First-principles data

Formula & System & Functional & Remark & Result \\
\hline
a-InGaZnO (In:Ga:Zn = 4:1:1) & In atom (with a share of the trapped electrons; neighbours O at 2.07, 2.21, 2.21, 2.38 and 2.42 Å; nearest metal Ga at 2.86 Å; 1.81 Å from the defect) at an O vacancy holding one H (charge -1; as H on metal; the missing O was bonded to 4 In; nearest metals Ga at 1.7 Å, In at 1.7 Å, In at 1.8 Å, In at 3.2 Å and Zn at 3.6 Å) & r2SCAN & such values missed their lab check, which had only other elements; a learned potential made the glass; it may ionize in a larger cell; metals trap two of the electrons, and in HSE06 such forms are almost never as stable as charge +1; the sign means little, as η is near 1 & quadrupole coupling constant C_Q of ¹¹⁵In -129 MHz; quadrupolar asymmetry 0.99 \\
a-InGaZnO (In:Ga:Zn = 4:2:3) & In atom (bonded to 5 O; 3.90 Å from the defect) at an O vacancy holding two H (charge 0; as two H on metals; the missing O was bonded to 3 In and 1 Zn; nearest metals Zn at 2.1 Å, In at 2.2 Å, In at 2.3 Å, In at 2.5 Å and Zn at 3.1 Å) & HSE06 on r2SCAN geometries & such values missed their lab check, which had only other elements; a learned potential made the glass & quadrupole coupling constant C_Q of ¹¹⁵In -134 MHz \\
a-InGaZnO (In:Ga:Zn = 3:1:1) & In atom (bonded to 7 O; 2.93 Å from the defect) at interstitial H (charge -1; as a hydroxyl; nearest metals In at 2.5 Å, In at 2.6 Å, In at 2.7 Å, Zn at 2.8 Å and In at 2.8 Å) & LAK on r2SCAN geometries & such values missed their lab check, which had only other elements; a learned potential made the glass; metals trap two of the electrons, and in HSE06 such forms are almost never as stable as charge +1; includes a lasting rearrangement of the glass & quadrupole coupling constant C_Q of ¹¹⁵In 140 MHz \\
a-InGaZnO (In:Ga:Zn = 1:2:1) & In atom (neighbours O at 2.01, 2.18, 2.25, 2.49 and 2.58 Å; H at 1.82 Å; nearest metal In at 3.04 Å; 1.82 Å from the defect) at an O vacancy holding two H (charge 0; as two H on metals; the missing O was bonded to 3 In; nearest metals In at 2.1 Å, In at 2.1 Å, In at 2.1 Å, Ga at 3.2 Å and Zn at 3.7 Å) & r2SCAN & such values missed their lab check, which had only other elements; a learned potential made the glass & quadrupole coupling constant C_Q of ¹¹⁵In -437 MHz; quadrupolar asymmetry 0.51 \\
amorphous In-Ga-Zn oxide (In:Ga:Zn = 2:3:1) & In atom (bonded to 5 O; to 4 O without the defect; 2.53 Å from the defect) at interstitial H (charge -1; as a hydroxyl; nearest metals Zn at 2.4 Å, In at 2.5 Å, In at 2.5 Å, In at 2.6 Å and In at 2.9 Å) & HSE06 on r2SCAN geometries & such values missed their lab check, which had only other elements; a learned potential made the glass; metals trap two of the electrons, and in HSE06 such forms are almost never as stable as charge +1; includes a lasting rearrangement of the glass & quadrupole coupling constant C_Q of ¹¹⁵In 265 MHz \\
reduced-density amorphous InGaZnO$_{4}$ (ρ = 4.75 g cm⁻³) & In atom (neighbours O at 2.10, 2.17, 2.19 and 2.20 Å; H at 1.75 Å; nearest metal Ga at 2.95 Å; 1.75 Å from the defect) at interstitial H (charge -1; as H on metal; nearest metals In at 1.7 Å, Ga at 2.8 Å, Ga at 3.5 Å and Zn at 3.7 Å) & HSE06 on r2SCAN geometries & such values missed their lab check, which had only other elements; a learned potential made the glass; usually not the lowest form at this charge & quadrupole coupling constant C_Q of ¹¹⁵In 484 MHz; quadrupolar asymmetry 0.71 \\
a-In-Zn-O (cation ratio In:Zn = 1:1) & In atom (bonded to 6 O at 2.12 to 2.57 Å), quenched structure 3, no defects & LAK on r2SCAN geometries & such values missed their lab check, which had only other elements; a learned potential made the glass & quadrupole coupling constant C_Q of ¹¹⁵In -215 MHz \\
amorphous In-Ga-Zn oxide (In:Ga:Zn = 10:1:1) & In atom (bonded to 6 O; 2.50 Å from the defect) at an O vacancy holding two H (charge +2; as one H on metal and a hydroxyl; the missing O was bonded to 4 In; nearest metals In at 2.1 Å, In at 2.2 Å, In at 2.3 Å, In at 2.3 Å and In at 3.4 Å) & r2SCAN & such values missed their lab check, which had only other elements; a learned potential made the glass & quadrupole coupling constant C_Q of ¹¹⁵In -217 MHz; quadrupolar asymmetry 0.36 \\
a-InGaZnO (In:Ga:Zn = 3:1:2) & In atom (with a share of the trapped electrons; neighbours O at 2.15, 2.27, 2.36 and 2.39 Å; nearest metal Zn at 2.91 Å; 2.65 Å from the defect) at interstitial H (charge -1; as a hydroxyl; nearest metals Zn at 2.3 Å, Zn at 2.5 Å, In at 2.6 Å, In at 2.6 Å and In at 2.9 Å) & LAK on r2SCAN geometries & such values missed their lab check, which had only other elements; a learned potential made the glass; it may ionize in a larger cell; metals trap two of the electrons, and in HSE06 such forms are almost never as stable as charge +1 & quadrupole coupling constant C_Q of ¹¹⁵In -217 MHz; quadrupolar asymmetry 0.42 \\
a-InGaZnO (In:Ga:Zn = 5:1:3) & In atom (neighbours O at 2.04, 2.20, 2.21, 2.35 and 2.43 Å; H at 1.89 Å; nearest metal Zn at 3.18 Å; 1.89 Å from the defect) at an O vacancy holding one H (charge +1; as H on metal; the missing O was bonded to 3 In and 1 Zn; nearest metals Zn at 1.6 Å, In at 2.1 Å, In at 2.6 Å, Zn at 3.0 Å and In at 3.0 Å) & HSE06 on r2SCAN geometries & such values missed their lab check, which had only other elements; a learned potential made the glass & quadrupole coupling constant C_Q of ¹¹⁵In -295 MHz; quadrupolar asymmetry 0.68 \\
a-InGaZnO (In:Ga:Zn = 2:2:1) & In atom (bonded to 6 O; 2.63 Å from the defect) at interstitial H (charge +1; as a hydroxyl; nearest metals Ga at 2.3 Å, Ga at 2.3 Å, Zn at 2.4 Å, Zn at 2.5 Å and In at 2.6 Å) & LAK on r2SCAN geometries & such values missed their lab check, which had only other elements; a learned potential made the glass; includes a lasting rearrangement of the glass & quadrupole coupling constant C_Q of ¹¹⁵In 341 MHz \\
a-In-Ga-O (cation ratio In:Ga = 1:1) & In atom (bonded to 6 O at 2.17 to 2.30 Å), quenched structure 2, no defects & LAK on r2SCAN geometries & such values missed their lab check, which had only other elements; a learned potential made the glass & quadrupole coupling constant C_Q of ¹¹⁵In 189 MHz \\